Simulation summary

rev-vdW-DF2//r2SCAN+rVV10 run on α-cristobalite SiO2(101) with 4.9 single silanols per nm², reaction O-Zr(NEtMe)3* → O-ZrH(NEtMe)2* + MeN=CHMe (β-hydride elimination; following O-H* + Zr(NEtMe)4 → O-Zr(NEtMe)3* + HNEtMe; the grafted Zr is bonded to one O and one OH of the surface), 1.63 nm² cell (remark: not checked against measurements) finished: energy of the separated products relative to the initial state = 2.24 eV, ΔE_rxn to the separated products at the best site found = 1.97 eV, reaction energy to the bound products, pre-desorption = 1.23 eV, energy change on desorption of the product molecule (adsorbed → gas) = 1.01 eV
RPBE//r2SCAN+rVV10 run on OH/H₂O-terminated AlN(0001) (3:1, one ligand on every top Al) after HCl adsorption at 6.0 nm⁻², removal of one surface atom as NH3(g), 1.00 nm² cell (remark: not checked against measurements; a rebuilt layer, which a real surface needn't reach; an upper bound; the polar slab has an unscreened field; the starting surface has a lower form) finished: removal energy of the most easily removed site found, with surface species providing any ligands = 0.04 eV
HSE06 on r2SCAN geometries run on amorphous In-Zn oxide (In:Zn = 1:1), In atom (bonded to 6 O at 2.07 to 2.31 Å), defect-free, quenched sample 6 (remark: such values missed their lab check, which had only other elements; a learned potential made the glass) finished: QCC C_Q for In-115 = -226 MHz
HSE06 (partly with r2SCAN force constants) + T-matrix and Boltzmann transport run on zinc telluride, As_Te center, charge -1, no free-carrier scattering, 1e20 defects/cm³ (remark: the same calculation in r2SCAN missed its lab check on dopants that give free carriers; the defect's scattering is probably a little low) finished: κ_lat at 300 K with the defect modeled as a pure force-constant perturbation = 16.9 W/mK